First-principles data

compound  symmetry  system  theory  remark  result  measured
AgAl3As2Te2  P-4m2  -  r²SCAN+rVV10  -  free path beyond which half of the heat is carried at 300 K by the Boltzmann equation in r2SCAN 15.3 nm; share of the heat-carrying phonons' scattering that is by four-phonon collisions at 300 K by the Boltzmann equation in r2SCAN 20.7 %  -
Nb10C7  C2/m  (151) surface  r2SCAN  -  work function 3.75 eV  -
Mn5(AsO4)3Cl  P63/m  -  Boltzmann equation in r²SCAN+U  without scattering by spins  ratio of the best direction's lattice thermal conductivity to the worst's at 300 K by the Boltzmann equation in r2SCAN+U 1.71; lattice thermal conductivity in its worst direction at 300 K by the Boltzmann equation in r2SCAN+U 2.14 W/(m K); mean lattice thermal conductivity in r2SCAN+U at 300 K 2.65 W/(m K)  -
CaCu6Ge2  C2/m  -  r2SCAN  -  density 6.71 g/cm³; cohesive energy 3.80 eV/atom; states at Fermi level 0.34 per eV per atom  -
potassium scandium niobium oxide (K3ScNb2O8)  P-3m1  -  r2SCAN  -  energy of formation -2.82 eV per atom  -
Fe5(PO4)4  P-1  -  r²SCAN+U  without scattering by spins  lattice thermal conductivity along a at 300 K by the Boltzmann equation in r2SCAN+U 1.76 W/(m K); lattice thermal conductivity along b at 300 K by the Boltzmann equation in r2SCAN+U 2.32 W/(m K); lattice thermal conductivity along c at 300 K by the Boltzmann equation in r2SCAN+U 2.07 W/(m K); lattice thermal conductivity in its best direction at 300 K by the Boltzmann equation in r2SCAN+U 2.88 W/(m K); mean lattice thermal conductivity with one isotope of each element at 300 K by the Boltzmann equation in r2SCAN+U 2.18 W/(m K)  -
silver indium aluminum telluride (Ag2InAlTe4)  I-4  -  r²SCAN+rVV10  -  lattice thermal conductivity along a at 300 K by the Boltzmann equation in r2SCAN 1.48 W/(m K); lattice thermal conductivity along b at 300 K by the Boltzmann equation in r2SCAN 1.48 W/(m K); lattice thermal conductivity along c at 300 K by the Boltzmann equation in r2SCAN 1.38 W/(m K); free path beyond which half of the heat is carried at 300 K by the Boltzmann equation in r2SCAN 79.9 nm; mean lattice thermal conductivity with one isotope of each element at 300 K by the Boltzmann equation in r2SCAN 1.45 W/(m K); share of the heat-carrying phonons' scattering that is by four-phonon collisions at 300 K by the Boltzmann equation in r2SCAN 29.0 %  -
Fe-Rh compound Fe13Rh3  P4/mmm  (211) slab  r2SCAN  -  surface energy 2.57 J/m²  -
Fe2Ni3  C2/m  -  r2SCAN  -  net moment 1.59 μB per atom  Fe0.4Ni0.6 (alloy, Fm-3m): saturation moment per atom 1.45 μB
Ag2AlBSe4  I-4  -  r²SCAN+rVV10  -  net moment 0.00 μB per atom  -
Y2BC2  I4/mmm  -  r2SCAN  -  density 4.88 g/cm³; energy above competing phases 1 meV/atom; cohesive energy 6.52 eV/atom; states at Fermi level 0.47 per eV per atom  -
copper magnesium indium selenide (CuMg2InSe4)  Pmn21  -  r²SCAN+rVV10  -  density 4.48 g/cm³; cohesive energy 3.62 eV/atom  -
In4As3S  I-42m  -  isotropic Eliashberg theory in r²SCAN  -  superconducting temperature by isotropic Eliashberg theory in r2SCAN, with any correction for spin-orbit coupling 0.4 K  -
titanium tungsten nitride (Ti4WN4)  I4/m  -  the bands' velocities (r²SCAN, with PBEsol's spin-orbit correction)  -  plasma energy in r2SCAN, with any correction for spin-orbit coupling 3.85 eV  -
Fe-Co-Al compound Fe2CoAl  F-43m  -  r2SCAN  -  shear modulus 63 GPa; Young's modulus 168 GPa  -
MgBe2Te3  Imm2  temperature: 300  r²SCAN+rVV10  -  lattice thermal conductivity along c at 300 K by the Boltzmann equation in r2SCAN 19.72 W/(m K)  -
lanthanum tungsten nitride (La2WN3)  C2/c  temperature: 300  Boltzmann equation in r²SCAN  -  mean width of the phonons, as a share of their frequency, at 300 K by the Boltzmann equation in r2SCAN 1.25 %; share of the lattice thermal conductivity that is tunnelling between modes at 300 K by the Boltzmann equation in r2SCAN 3.59 %  -
Ti4GaC2  P63/mmc  -  r²SCAN+rVV10  -  net moment 0.00 μB per atom  -
Ca2CuO2Cl  R-3m  -  optB86b-vdW  -  net moment 0.00 μB per atom  -
Y-Ru-In compound Y4RuIn3  P4/mmm  -  r2SCAN  -  density 6.73 g/cm³; energy above competing phases 16 meV/atom; states at Fermi level 0.42 per eV per atom  -
zirconium arsenide (ZrAs)  Fm-3m  -  isotropic Eliashberg theory in PBEsol  -  superconducting temperature by isotropic Eliashberg theory 5.1 K  -
Si2Te  Cmcm  -  r²SCAN+D4  -  share of the heat-carrying phonons' scattering that is by four-phonon collisions at 300 K by the Boltzmann equation in r2SCAN 9.9 %; free path beyond which half of the heat is carried at 300 K by the Boltzmann equation in r2SCAN 39.7 nm  -
barium copper silicide (BaCuSi)  P63/mmc  -  a learned potential, harmonic, on a structure that the potential relaxed and DFT didn't  -  lowest optical phonon at Γ (negative if imaginary) by a learned potential 64 cm⁻¹; highest phonon at Γ without the LO shift by a learned potential 261 cm⁻¹; lowest phonon among the waves that double the cell (negative if imaginary) by a learned potential 39 cm⁻¹; most imaginary phonon (negative, or 0 if there is none) by a learned potential 0 cm⁻¹; top of the phonon spectrum by a learned potential 266 cm⁻¹; mean phonon frequency by a learned potential 139 cm⁻¹  -
barium chromium oxide (BaCr2O4)  Pmmn  -  r²SCAN, Reuss's bound at 300 K  -  Reuss bulk modulus at 300 K by r2SCAN 124.0 GPa  -